Relaxed structures from a DFT study of the aqueous oxidation of the Si-H bond of Si-H on the dimer of a nine-atom cage cut from Si(100) and capped with H (a cluster model of silicon) by H2O2; 3 further explicit waters

They can include metastable forms and fragments. Learned potentials proposed many of the starting structures.

An intermediate (22 H, 5 O and 9 Si atoms, singlet), relaxed in B3LYP-D4 in a continuum of water:
36
pbc="F F F"
Si 1.093 -3.621 -1.284
Si 0.574 -3.659 1.007
Si 1.868 -2.058 2.132
Si 1.043 -0.071 1.185
Si 2.116 -0.024 -0.913
Si 0.75 -1.467 -2.164
Si -1.443 -0.786 -1.639
Si -1.268 -0.287 0.659
H -2.361 0.224 1.544
Si -1.505 -2.624 1.35
O -1.375 1.757 0.264
O -0.463 2.221 -0.781
O -0.792 3.393 2.379
O -1.945 3.296 -2.529
O 0.958 3.897 0.395
H 2.505 -4.042 -1.515
H 0.227 -4.599 -2.004
H 0.753 -5.04 1.546
H 1.593 -2.14 3.596
H 3.341 -2.188 1.948
H 1.372 1.137 1.995
H 3.508 -0.551 -0.827
H 2.198 1.335 -1.514
H 1.046 -1.46 -3.626
H -1.859 0.335 -2.528
H -2.392 -1.908 -1.892
H -1.782 -2.757 2.819
H -2.599 -3.4 0.683
H 0.49 3.853 1.271
H 0.176 2.944 -0.328
H -0.453 2.857 3.113
H -1.084 2.736 1.695
H -1.069 2.684 -1.485
H -2.45 2.586 -2.96
H 1.848 3.543 0.552
H -2.615 3.884 -2.143
